According to PET-MAD-S 1.6 (machine-learned potential), the (11-20) face of NbTaN2 (No. 187) (film 8.9 angstroms in thickness) has a γ_surf of 2.55 J/m².